## AlInO3 (space group R3c)
HSE06 hybrid DFT results
volume: 10.1 Å³/atom

## Nb7C2 (space group C2/m)
r2SCAN meta-GGA results
volume: 15.5 Å³/atom

## ZrBaSe3 (space group Cmc2_1)
r2SCAN+rVV10 results
volume: 28.3 Å³/atom

## Pb2Ra5Te4 (space group R-3m)
r2SCAN meta-GGA results
volume: 45.8 Å³/atom

## MnV2O5 (space group C2/c)
r2SCAN+U results
volume: 12.4 Å³/atom

## Mg3La2N4 (space group P3m1)
r2SCAN meta-GGA results
volume: 15.3 Å³/atom

## Ga2C (space group C2)
r2SCAN+rVV10 results
volume: 15.5 Å³/atom

## Ir2MoO7 (space group P21/c)
r2SCAN+rVV10 results
volume: 11.0 Å³/atom